Task: estimate the PBEsol result for ScAlN2 in C2/m.
Answer: lattice constant a 10.03 Å, lattice constant b 3.025 Å, lattice constant c 5.258 Å, density 4.218 g/cm³, mean distance to the nearest neighbour 2.096 Å and β of the conventional cell 99.48 °

Q: What does PBE+D3(BJ) give for a sheet of MoReSe4 in Cm (3 layers)?
A: The density of states within about 0.2 eV of the Fermi level is 0.413 states/eV per atom.

Task: estimate the PBE result for SnZrPb₂O₆ in Fm3̄m, cubic (remark: doubtful).
Answer: hole mass (harmonic mean over directions) 1.614 m_e

Task: estimate the rev-vdW-DF2 result for a 2D form of 2H-MoTe₂ in P6₃/mmc, hexagonal (3-layer-thick film).
Answer: cleavage energy 0.36 J/m²

Task: estimate the revPBE result for the HgCdSSe(112̄0) surface in P3m1, trigonal (6.3 Å slab) (remark: doubtful: it includes the strain energy of another functional's geometry).
Answer: surface energy 0.17 J/m²

Q: What does rev-vdW-DF2 give for a film, in (112̄0) orientation, of GeTe (~13 Å thick)?
A: The theoretical smallest direct gap is 0.759 eV.

Q: What does r2SCAN give for the Si₂CGe(112̄0) surface in R3m, rhombohedral (8.5 Å slab)?
A: The density of states within about 0.2 eV of the Fermi level is 0.159 states/eV per atom.

Q: What does PBE give for ZnCdMgTe₃ in P6₃mc, hexagonal?
A: The hole mass (harmonic mean over directions) is 0.277 m_e.